{"compound": "amorphous gallium zinc oxide with an atomic Ga:Zn ratio of 5:1", "system": "Ga atom (bonded to 4 O; 3.61 Å from the defect) at an O vacancy holding one H (charge -1; as H on metal; the missing O was bonded to 3 Ga; nearest metals Ga at 1.6 Å, Ga at 2.1 Å, Ga at 2.2 Å, Zn at 3.2 Å and Ga at 3.6 Å)", "method": "LAK on r²SCAN geometries", "remark": "such values missed their lab check; a learned potential made the glass; metals trap two of the electrons", "⁷¹Ga quadrupole coupling constant (C_Q) [MHz]": -26.2}
{"compound": "amorphous gallium zinc oxide with an atomic Ga:Zn ratio of 2:1", "system": "Ga atom (bonded to 4 O at 1.81 to 1.88 Å), defect-free, quenched sample 4", "method": "LAK on r²SCAN geometries", "remark": "such values missed their lab check; a learned potential made the glass", "⁷¹Ga quadrupole coupling constant (C_Q) [MHz]": -17.4}
{"compound": "amorphous indium gallium oxide with an atomic In:Ga ratio of 1:5", "system": "Ga atom (bonded to 4 O at 1.83 to 1.88 Å) (the lower in coupling of 2 such), defect-free, quenched sample 6", "method": "LAK on r²SCAN geometries", "remark": "such values missed their lab check; a learned potential made the glass", "⁷¹Ga quadrupole coupling constant (C_Q) [MHz]": 12.9}
{"compound": "amorphous oxide with a metal composition of In:Ga:Zn = 3:2:1", "system": "Ga atom (bonded to 5 O at 1.82 to 2.07 Å), defect-free, quenched sample 8", "method": "LAK on r²SCAN geometries", "remark": "such values missed their lab check; a learned potential made the glass", "⁷¹Ga quadrupole coupling constant (C_Q) [MHz]": -17.5}
{"compound": "a-Ga2O3", "system": "Ga atom (bonded to 5 O; 2.45 Å from the defect) at interstitial H (charge +1; as a hydroxyl; nearest metals Ga at 2.4 Å, Ga at 2.4 Å, Ga at 2.5 Å, Ga at 2.5 Å and Ga at 2.6 Å)", "method": "HSE06 on r²SCAN geometries", "remark": "such values missed their lab check; a learned potential made the glass; the sign means little, as η is near 1", "⁷¹Ga quadrupole coupling constant (C_Q) [MHz]": 29.6}
{"compound": "amorphous oxide with a metal composition of In:Ga:Zn = 4:1:1", "system": "Ga atom (bonded to 5 O at 1.86 to 1.98 Å), defect-free, quenched sample 7", "method": "r²SCAN with semicore states", "remark": "such values missed their lab check; a learned potential made the glass", "⁷¹Ga quadrupole coupling constant (C_Q) [MHz]": 12.2}
{"compound": "amorphous In-Ga-Zn oxide (In:Ga:Zn = 1:4:1)", "system": "Ga atom (bonded to 4 O at 1.81 to 1.87 Å), defect-free, quenched sample 3", "method": "r²SCAN with semicore states", "remark": "such values missed their lab check; a learned potential made the glass; the sign means little, as η is near 1", "⁷¹Ga quadrupole coupling constant (C_Q) [MHz]": 12.2}
{"compound": "amorphous In-Ga oxide (In:Ga = 1:2)", "system": "Ga atom (bonded to 5 O; 2.34 Å from the defect) at interstitial H (charge -1; as a hydroxyl; nearest metals Ga at 2.3 Å, In at 2.5 Å, In at 2.5 Å, In at 2.8 Å and Ga at 3.1 Å)", "method": "LAK on r²SCAN geometries", "remark": "such values missed their lab check; a learned potential made the glass; metals trap two of the electrons, and in HSE06 such forms are almost never as stable as charge +1; includes a lasting rearrangement of the glass", "⁷¹Ga quadrupole coupling constant (C_Q) [MHz]": 18.7}